Q: What does HSE06 on r2SCAN geometries give for an H atom (of a hydroxyl; nearest O at 0.967 and 2.37 Å; its O has Zn at 1.98 Å (which has 4 O), In at 2.15 Å (5 O), In at 2.31 Å (4 O)) at interstitial H (charge -1; as a hydroxyl; nearest metals Zn at 2.5 Å, In at 2.7 Å, In at 2.7 Å, Zn at 3.1 Å and In at 3.3 Å) in a-InGaZnO<sub>4</sub> at a low density of 5.24 g/cm³ (remark: such values missed their lab check, which had only other elements; a learned potential made the glass; it may ionize in a larger cell; metals trap two of the electrons, and in HSE06 such forms are almost never as stable as charge +1; includes a lasting rearrangement of the glass)?
A: The ²H quadrupole coupling C_Q (eQV_zz/h) is 0.298 MHz and the η<sub>Q</sub> is 0.01.

Q: What does r2SCAN+rVV10 give for the band of the bend of OH bonded to Si (the higher in wavenumber of 2 such; 7 modes per cell) on α-quartz SiO2(0001) with 9.7 geminal silanols per nm² (1.4 nm² cell) (remark: such values missed their lab check in r2SCAN+rVV10)?
A: The intensity-weighted average harmonic wavenumber is 1074 cm-1 and the harmonic wavenumber with deuterium substituted for hydrogen is 791 cm-1.